## Sr2LaF8 (space group Immm)
r²SCAN results
volume: 13.8 Å³ per atom

## (11-20) AlGa2Ni4Y surface (space group R-3m, rhombohedral), 6.0 Å thick
PBEsol results
work function: 4.51 eV

## Bi2LaSb2 (space group Cmcm, orthorhombic)
r2SCAN-L results
remark: doubtful: it includes the strain energy of another functional's geometry
energy of formation: -0.45 eV per atom

## Cd2K2SSeTe (space group Cm, monoclinic)
SevenNet-l3i5 (machine-learned potential) results
bulk modulus: 16 GPa

## (100) Mg2O3Zn surface (space group Cmc2_1, orthorhombic), 14.7 Å thick
HSE06 results
mean distance to the nearest neighbour: 1.944 Å
distance between the film's outermost nuclei: 13.08 Å
shortest distance between two atoms: 1.890 Å

## ScTi2Al4 (space group I4/mmm), W substituting for Ti, 1 in 8
r²SCAN results
lattice constant a: 6.719 Å
lattice constant c: 5.356 Å
mean distance from the doped site to its 10 nearest neighbours: 2.721 Å
change in volume per atom: -0.931 %

## Hf3ZrSe4Te4 (space group P3m1), Sb substituting for Te (site 2 of 4), 1 in 12
rev-vdW-DF2 results
density of states within about 0.4 eV of the Fermi level: 0.297 states/eV per atom

## AsSSe (space group P1, triclinic)
r2SCAN+D3(BJ) results
lattice constant a: 6.569 Å
lattice constant b: 6.649 Å
lattice constant c: 7.597 Å